Simulation summary

crystal, symmetry, case, functional, remark, result
amorphous In-Zn-O with In:Zn = 1:5, -, "O atom (neighbours Zn at 1.92 Å (which has 4 O), Zn at 2.01 Å (4 O), Zn at 2.03 Å (4 O), Zn at 2.18 Å (5 O)), defect-free quenched configuration #5, spectral broadening 1 eV, measured ZnO peak used as the energy calibration standard", LAK with a full core hole on r2SCAN geometries, such values missed their lab check; a learned potential made the glass, "O K-edge onset energy (σ = 0.25 Mb) 531.46 eV; O K-edge XAS intensity-weighted average energy (IWAE, 528–548 eV) 538.52 eV; photon energy of the 1st of 4 absorption maxima at the oxygen K edge 535.0 eV; position of the 2nd of 4 oxygen K-edge absorption peaks 537.5 eV; photon energy at the 3rd of 4 O K-edge absorption maxima 542.4 eV; photon energy of the 4th of 4 absorption maxima at the oxygen K edge 545.5 eV"
near-interface Ge dangling-bond defect backed by one Ge and two O in GeO2 on Ge(001) (model 2), -, "1.1 Å into the amorphous GeO2 from interface 1, total charge 0, reaction: Ge• + HCl → Ge-Cl + H", LC-ωPBE, one path at one site in one model; may include a change elsewhere in the stack; not checked against measurements, reaction energy ΔE_r with non-interacting reactants and non-interacting products 1.00 eV
MgZnO2 (Pmc21) with 12.5% of the Mg sites occupied by Zr (2.6×10²¹ cm⁻³), -, "chemically ordered alloy, neutral supercell dopants, host r2SCAN lattice constants, m site symmetry, SOC neglected", TASK on r2SCAN geometries, "not checked against measurements; the host is distorted throughout the cell; another form is close in energy, and other methods may prefer it", mean energy of the Zr d level in the conduction band relative to the VBM 6.70 eV; offset from the valence band maximum to the low-energy edge of the zirconium d resonance in the conduction band 5.46 eV; Zr d-level top in the CB (relative to VBM) 9.40 eV; proportion of states occupied in the conduction-band Zr d level 0.0 %; Zr character of the Zr d level in the conduction band 51 %
tetragonal BaTiO3(001) thin film (space group P4mm) with platinum (001) top and bottom electrodes shorted together, -, "17 cation planes, BaO-terminated, fcc Pt strained to the film, abrupt single-domain model, Ca in place of all the outermost cations at the top interface, polarized away from the top interface", TASK on r2SCAN+rVV10 geometries, not checked against measurements, Δ(E_CBM − E_F) at the top interface relative to the stoichiometric termination 0.36 eV
aluminum arsenide, #216, "recoiling As atom, single 18.8 eV recoil along [0.32 -0.48 1] in a 144-atom cell at 0 K, 4-fold Al coordination, launched 26° from the vector to a bonded neighbour, initial line of flight passing 1.1 Å from the Al atom 2.2 Å ahead", RPBE on r2SCAN geometries, not checked against measurements, excess energy of the relaxed damaged cell over the undamaged cell 4.70 eV
diamond-cubic germanium, #227, "N-Si pair (NGe–SiGe), at the measured lattice, charge +1, atom: Ge with 1 N at 2.18 Å and 3 Ge at 2.50 to 2.52 Å, 2.2 Å from the defect", DFT-r2SCAN, -, ground-state q_Bader(Ge) 0.34 e
wet-etch step cleaving the Si-H bond of Si(CH3)3-H (cluster model of H-rich SiC or SiCO) with OH⁻ in water, -, "1 M etchant, 3 more waters treated explicitly, associative channel", ωB97M-V/SMD//B3LYP-D4, this method missed its lab check; the change with temperature is unreliable, activation free energy at 80 °C (largest rise from the reactants or any earlier minimum) 89.3 kJ mol⁻¹; log10(k_Eyring/s⁻¹) per bond at 80 °C with 1 mol/L etchant -0.3
"4H polytype SiC(11-20), adsorbed S coverage 7.5 nm⁻² on the initially clean surface", -, simulation cell with a 1.07 nm² cross-section parallel to the surface, r2SCAN+rVV10, from a provisional projection, "avg. ICOHP (C–Si back bonds, intact), before modification, surface C binding 1 added S -8.61 eV; average C-Si back-bond ICOHP after surface modification (unbroken bonds, surface C with 1 added S) -6.60 eV"